First-principles data

PBE gives Sr2AuMnGe2 in Pnma a ΔE_f of -0.42 eV atom⁻¹.
PET-OMAD-S (machine-learned potential) gives In2PSb in P3m1 a B_0 of 50 GPa.
PET-OMat-S (machine-learned potential) gives KScHf2Se6 in Amm2 a volume of 28.9 Å³/atom.
PBEsol predicts that Ga4As3Bi in Pmm2 (remark: without LO-TO splitting) has a maximum zone-center phonon frequency (no LO-TO splitting) of 258 cm-1.
revTPSS predicts that LaYSb2 in P4/mmm has a volume of 31.9 Å³/atom.
SevenNet-l3i5 (machine-learned potential) predicts that InAl2GaAs3Sb in P1 has a volume of 26.9 Å³/atom.
PBE predicts that In2Ga2SeTe3 in Fmm2 (+2.4% biaxial strain in the (001) plane) has a unit cell dimension a of 6.875 angstrom, a lattice parameter b of 12.25 angstrom, a unit cell dimension c of 11.89 angstrom, a crystal density of 5.511 g/cm^3, an average nearest-neighbor distance of 2.797 angstrom and a min. Ga–1NN distance of 2.472 angstrom.
PET-OMAD-S (machine-learned potential) predicts that TaNbP2 in P-6m2 has a ΔE_f of -1.06 eV atom⁻¹.